r2SCAN predicts that the (100) surface of Cd2UO5 (space group C2/c) has an ionization energy of 6.3 eV.
the study of a defect (r2SCAN+rVV10, against HSE06's band edges) predicts that a Sn substitutional on Te (Sn(Te)) in MgAg2SiTe4 (space group I-42m, no. 121) has a defect's formation energy in mid-gap, under the growth that favours it of 2.13 eV.
r2SCAN+rVV10 predicts that ScAgSeS (space group R3m, no. 160) has a shear modulus of 18 GPa and a Young's modulus of 50 GPa.
r2SCAN gives the (211) surface plane of PdRuZr4 (space group I422, no. 97) a surface energy of 1.6 J/m².
r2SCAN gives NbTi7N8 (space group Fm-3m, no. 225) a volume of 10 Å³ per atom.
r2SCAN+rVV10 predicts that CrVSe3 (space group P21/m) has a density of 5.68 g/cm³, an energy above competing phases of 17 meV/atom and a cohesive energy of 4.27 eV/atom.
r2SCAN predicts that Mo2CaO4 (space group I-4m2, no. 119) has a formation energy of -2.2 eV per atom.
r2SCAN+rVV10 gives InIrTb (space group P-62m, no. 189) (remark: 4f moments left out) a magnetic moment of 0.0 μB per atom.
r2SCAN gives MnP-type molybdenum monoarsenide a formation energy of -0.3 eV per atom.
r2SCAN predicts that GdMoC2 (space group Pnma) has a volume of 13 Å³ per atom.
RPBE gives the (0001) surface of Zr4SiC2 (space group P63/mmc) an adsorption energy of N by RPBE of -2.55 eV.
r2SCAN+rVV10 predicts that Al2ZnGeN4 (space group Pmn21, no. 31) has a theoretical least direct gap of 3.54 eV.
r2SCAN predicts that Pd5Mg2Th (space group I4/mmm, no. 139) has a shear modulus of 49 GPa and a Young's modulus of 129 GPa.
the study of a defect (r2SCAN, against HSE06's band edges) gives a Si substitutional on As (Si(As)) in gallium arsenide (GaAs) a defect's formation energy in mid-gap, under the growth that favours it of 0.26 eV.
r2SCAN gives Sn2Mn3Cu3Li4O16 (space group Cm, no. 8) a shear modulus of 69 GPa and a Young's modulus of 180 GPa.
r2SCAN predicts that Ti15MnSi16 (space group Cm) has a magnetic moment of 0.1 μB per atom.